DFT results

PBEsol ΔSCF on r²SCAN+rVV10 geometries run on bare, unpassivated (-111) surface of the monoclinic polymorph of ZrO2, C atom (in C2H5; bonded to 3 H and C, and to Zr of the surface) of the adsorbed product of the step ZnEt* → Zn* + Et* (earlier: ZnEt2 dissociates at its bond to Et), adsorbate coverage of 0.75 per nm² (remark: not checked against measurements; the product may have lower forms) finished: C 1s core-level shift (CLS) relative to C bonded to 3 H and C in gas-phase ZnEt2 = -0.87 eV
PBE0-D3(BJ)/SMD//B3LYP-D4 with 12 explicit outer waters run on the aqueous equilibrium [WO2(C2H4NO2)(C2H5NO2)(OH)] ⇌ [WO3(C2H4NO2)(C2H5NO2)]⁻ + H⁺, ligand, in any protonation state: glycinate (remark: the same calculation in ωB97M-V/SMD missed its lab check; the method's mean absolute error on like measurements is 2.2 log units) finished: pK_a at 25 °C = 0.1